DFT results

| compound | space group | system | method | remark | result |
|---|---|---|---|---|---|
| non-crystalline In–Ga–Zn oxide with [In]:[Ga]:[Zn] = 1:1:4 | - | Zn atom (bonded to 4 O; 2.85 Å from the defect) at an O vacancy (charge +2; the missing O was bonded to 1 In, 1 Ga and 2 Zn; nearest metals Zn at 2.6 Å, In at 2.6 Å, Ga at 2.7 Å, Zn at 2.8 Å and Ga at 3.2 Å) | HSE06 on r2SCAN geometries | such values missed their lab check; a learned potential made the glass | ⁶⁷Zn quadrupole coupling C_Q (eQV_zz/h) -25.1 MHz |
| rhombohedral yttrium oxide fluoride | - | Fe dopant on an Y site | DFT-r2SCAN | - | nearest-neighbour distance d_NN of Fe (neighbour: O), charge 0 1.92 Å; displacement of Fe from the lattice site in charge state 0 0.54 Å; nearest-neighbour distance d_NN of Fe (neighbour: O), charge -1 1.98 Å; displacement of Fe from the lattice site in charge state -1 0.43 Å; nearest-neighbour distance d_NN of Fe (neighbour: O), charge -2 1.90 Å; displacement of Fe from the lattice site in charge state -2 0.98 Å |
| extra Ir atom in OSG (SiCOH) in which one quarter of the bridges are CH2 | - | mean over cells' lowest sites | PBEsol on r2SCAN geometries | not checked against measurements; the glass is a bond-switching model | E(1+/0) - E_VBM 2.08 eV; E(0/1−) - E_VBM 2.78 eV |
| Cl diffusion along the Σ9 (114)[1-10] symmetric tilt grain boundary in bcc Mo | - | - | RPBE | the same calculation in r2SCAN missed its lab check | diffusion barrier of the Cl_MoV_Mo pair along [1-10] 1.33 eV; diffusion barrier of the Cl_MoV_Mo pair along [22-1] 1.48 eV; diffusion barrier of the Cl interstitial or interstitialcy along [1-10] 1.23 eV; diffusion barrier of the Cl interstitial or interstitialcy along [22-1] 3.07 eV |
| pristine RuAl(110) | - | surface Ru atom (bonded to 6 Al and 4 Ru, and to Ru of the adsorbate; 0.1 Å above the adsorbate-free surface's top heavy atom) beside intact adsorbed RuCp2, coverage 1.00 per nm² | RPBE ΔSCF on r2SCAN+rVV10 geometries | its lab check passed, but had no case like this; partly dissociated, with a bond stretched by over 18%; its calibration, in a metal, may not carry over; at best metastable, as a reacted form is lower | Ru 3d5/2 binding energy (referenced to the Fermi level, calibrated to one measured line) 278.58 eV |
| α-cristobalite SiO2(101) surface with 4.9 single silanol groups per nm² | - | band of the torsion of OH bonded to Si (one mode per cell) at the reacting site after the step Zn-O-H* + Hf(NMe2)4 → Zn-O-Hf(NMe2)3* + HNMe2 (earlier: ZnMe2 binds at O-H and loses Me as CH4, then H2O replaces the grafted group's Me with OH, releasing CH4), 1.6 nm² cell | DFT-PBEsol | not checked against measurements; the product may have lower forms | infrared intensity per cell for polarization perpendicular to the surface 71 km/mol |
| Mg3CdTe4 (magnesium cadmium telluride) | P-43m | Re dopant on a Cd site, an ordered alloy | r2SCAN+rVV10 | the spin is unsure; this charge state isn't settled | local magnetic moment on the Re atom in charge state +3, within its PAW sphere 1.43 Bohr magnetons; local magnetic moment on the Re atom in charge state -1, within its PAW sphere 2.89 Bohr magnetons |
| La/H co-substituted polar orthorhombic HfO2, La at 6.25% of the cation sublattice and H at 3.12% of the anion sublattice | - | stress-free, one quasi-random Hf30La2O62H2 cell, uniform polarization reversal with the polar and spacer layers swapping roles | DFT (LDA) | not checked against measurements | energy of the switched state referenced to the as-built state, dopants staying on the same sites 36.2 meV per formula unit; P_s = ΔP/2 along the c axis 53.0 μC/cm2 |
| cubic Y2O3 | Ia-3 | Ge on Y's site next to Zr on Y's site, in its lowest form at each charge | DFT-HSE06 | the supercell may bias an open shell's anisotropy; not checked against measurements | lowest principal value of the elastic dipole tensor for q = -1, E_F = E_VBM (positive = expansive) -4.7 eV; median eigenvalue of P_ij for q = -1 and E_F = E_v (positive = lattice expansion) 3.5 eV; largest elastic dipole eigenvalue at charge -1, Fermi energy at the valence-band maximum (positive if the lattice expands) 5.2 eV |
| reaction Rh(CH2CHCHCH2)(Cp)* + O* → Rh(Cp)* + CH2CHCHCH2O* on Rh(111) | - | - | harmonic transition-state theory on RPBE//rev-vdW-DF2 | an adsorbate's ring lies on the surface, and has nearly left its metal; DFT didn't follow the whole path | lg(k_f/s⁻¹) at 200 °C, site-normalised, unit coverages -14.2; lg(k_f/s⁻¹) at 300 °C, site-normalised, unit coverages -9.6; lg(k_f/s⁻¹) at 400 °C, site-normalised, unit coverages -6.3 |
| SiGe (F-43m) with Tl on 1.56% of the Si sites (3.7×10²⁰ cm⁻³) | - | ordered alloy, periodic array of neutral dopants, at the undoped r2SCAN lattice, no spin-orbit coupling | DFT-r2SCAN | not checked against measurements | ε_v − ε_F for the undoped host with a jellium background at matched hole concentration 0.190 eV |
| SiO2 on Si(110) | - | O atom (bonded to 2 Si at 1.64 Å with an angle of 124°; 2.7 Å from the defect's centre; 3.6 Å into the amorphous SiO2 from the interface) at a Si dangling bond (backed by three O) with added OH (charge 0; 4.5 Å into the amorphous SiO2 from the interface) in a stack | HSE06 ΔSCF | atoms' shifts narrowly missed their lab check; one small model of the interface | ΔE_B(O 1s) referenced to the average line position inside the a-SiO2 layer without the defect 0.14 eV |